An O atom (bonded to 2 Ga and 1 Zn; 3.14 Å from the defect) at interstitial H (charge -1; as a hydroxyl; nearest metals Zn at 2.3 Å, In at 2.4 Å, Zn at 2.4 Å, Zn at 2.5 Å and Zn at 2.8 Å) in glassy InGaZnO<sub>4</sub> was studied in DFT-r2SCAN (remark: such values missed their lab check; a learned potential made the glass; it may ionize in a larger cell; metals trap two of the electrons, and in HSE06 such forms are almost never as stable as charge +1; includes a lasting rearrangement of the glass), where its ¹⁷O quadrupole coupling C_Q (eQV_zz/h) equals 4.14 MHz and its quadrupolar asymmetry parameter η<sub>Q</sub> equals 0.35.
An O atom (bonded to 3 In; to 4 In without the defect; 2.53 Å from the defect) at an O vacancy holding one H (charge -1; as H on metal; the missing O was bonded to 3 In and 1 Ga; nearest metals Ga at 1.6 Å, In at 2.3 Å, In at 2.6 Å, In at 3.0 Å and In at 3.6 Å) in non-crystalline In-Ga oxide of metal composition In:Ga = 3:1 was studied in LAK on r²SCAN geometries (remark: such values missed their lab check; a learned potential made the glass; it may ionize in a larger cell; metals trap two of the electrons, and in HSE06 such forms are almost never as stable as charge +1), where its ¹⁷O quadrupole coupling C_Q (eQV_zz/h) equals 3.63 MHz.
An O atom (bonded to 3 In and 1 Zn at 1.97 to 2.31 Å) in amorphous InGaZnO_x (In/Ga/Zn molar ratio 3/1/2) (defect-free, quenched sample 1) was studied in LAK on r²SCAN geometries (remark: such values missed their lab check; a learned potential made the glass), where its ¹⁷O quadrupole coupling C_Q (eQV_zz/h) equals 3.06 MHz.
Within HSE06 on r²SCAN geometries, an O atom (bonded to 1 In, 2 Ga and 1 Zn at 1.91 to 2.28 Å) in amorphous InGaZnO_x (In/Ga/Zn molar ratio 2/1/1) (defect-free, quenched sample 2) (remark: such values missed their lab check; a learned potential made the glass; the sign means little, as η is near 1) is found to have a ¹⁷O quadrupole coupling C_Q (eQV_zz/h) of -1.59 MHz.
Within HSE06 on r²SCAN geometries, an O atom (bonded to 4 In; 2.53 Å from the defect) at interstitial H (charge -1; as a hydroxyl; nearest metals In at 2.6 Å, In at 2.7 Å, In at 2.7 Å, In at 3.2 Å and In at 3.2 Å) in amorphous In2O3 (remark: such values missed their lab check; a learned potential made the glass; it may ionize in a larger cell; metals trap two of the electrons, and in HSE06 such forms are almost never as stable as charge +1; includes a lasting rearrangement of the glass) is found to have a ¹⁷O quadrupole coupling C_Q (eQV_zz/h) of 3.08 MHz.
An O atom (bonded to 3 In and 1 Ga; 2.82 Å from the defect) at an O vacancy holding two H (charge 0; as two H on metals; the missing O was bonded to 3 In and 1 Ga; nearest metals Ga at 1.9 Å, In at 2.2 Å, In at 2.3 Å, In at 2.5 Å and In at 3.4 Å) in non-crystalline In-Ga oxide of metal composition In:Ga = 2:1 was studied in HSE06 on r²SCAN geometries (remark: such values missed their lab check; a learned potential made the glass), where its ¹⁷O quadrupole coupling C_Q (eQV_zz/h) equals 2.39 MHz.
Within DFT-r2SCAN, an O atom (bonded to 3 In and 1 Ga at 2.05 to 2.19 Å) in amorphous In-Ga-Zn oxide (In:Ga:Zn = 10:1:1) (defect-free, quenched sample 3) (remark: such values missed their lab check; a learned potential made the glass) is found to have a ¹⁷O quadrupole coupling C_Q (eQV_zz/h) of -1.19 MHz and a quadrupolar asymmetry parameter η<sub>Q</sub> of 0.84.
An O atom (bonded to 1 In, 2 Ga and 1 Zn at 1.88 to 2.29 Å) in amorphous InGaZnO_x (In/Ga/Zn molar ratio 2/2/1) (defect-free, quenched sample 7) was studied in r²SCAN with semicore states (remark: such values missed their lab check; a learned potential made the glass), where its ¹⁷O quadrupole coupling C_Q (eQV_zz/h) equals -2.90 MHz.
Within LAK on r²SCAN geometries, an O atom (bonded to 1 In, 1 Ga and 1 Zn; to 2 In and 1 Ga without the defect; 3.79 Å from the defect) at an O vacancy (charge +2; the missing O was bonded to 2 In, 1 Ga and 1 Zn; nearest metals In at 2.0 Å, Zn at 2.3 Å, Ga at 2.3 Å, In at 2.7 Å and In at 3.4 Å) in amorphous In-Ga-Zn oxide (In:Ga:Zn = 4:2:3) (remark: such values missed their lab check; a learned potential made the glass; the structure isn't a minimum in HSE06) is found to have a ¹⁷O quadrupole coupling C_Q (eQV_zz/h) of -3.10 MHz.
An O atom (bonded to 2 In and 2 Zn at 1.94 to 2.23 Å) in amorphous InGaZnO_x (In/Ga/Zn molar ratio 5/1/6) (defect-free, quenched sample 4) was studied in LAK on r²SCAN geometries (remark: such values missed their lab check; a learned potential made the glass), where its ¹⁷O quadrupole coupling C_Q (eQV_zz/h) equals 1.62 MHz.
Within LAK on r²SCAN geometries, an O atom (bonded to 1 In, 1 Ga and 1 Zn; 3.24 Å from the defect) at an O vacancy holding one H (charge +1; as H on metal; the missing O was bonded to 2 In, 1 Ga and 1 Zn; nearest metals In at 2.1 Å, In at 2.3 Å, Ga at 2.3 Å, Zn at 3.0 Å and Zn at 3.4 Å) in amorphous InGaZnO_x (In/Ga/Zn molar ratio 2/1/3) (remark: such values missed their lab check; a learned potential made the glass) is found to have a ¹⁷O quadrupole coupling C_Q (eQV_zz/h) of 4.08 MHz.
An O atom (bonded to 2 In and 2 Zn; 3.87 Å from the defect) at an O vacancy holding one H (charge +1; as H on metal; the missing O was bonded to 3 In and 1 Zn; nearest metals Zn at 1.9 Å, In at 2.2 Å, In at 2.3 Å, In at 2.7 Å and Zn at 3.6 Å) in amorphous InGaZnO_x (In/Ga/Zn molar ratio 1/1/2) was studied in DFT-r2SCAN (remark: such values missed their lab check; a learned potential made the glass; includes a lasting rearrangement of the glass), where its ¹⁷O quadrupole coupling C_Q (eQV_zz/h) equals 1.93 MHz and its quadrupolar asymmetry parameter η<sub>Q</sub> equals 0.85.
Within LAK on r²SCAN geometries, an O atom (bonded to 3 Ga; 3.22 Å from the defect) at an O vacancy holding one H (charge -1; as H on metal; the missing O was bonded to 3 Ga; nearest metals Ga at 1.6 Å, Ga at 1.6 Å, Ga at 2.1 Å, Ga at 3.3 Å and Ga at 3.4 Å) in glassy Ga<sub>2</sub>O<sub>3</sub> (remark: such values missed their lab check; a learned potential made the glass; metals trap two of the electrons, and in HSE06 such forms are almost never as stable as charge +1) is found to have a ¹⁷O quadrupole coupling C_Q (eQV_zz/h) of 5.07 MHz.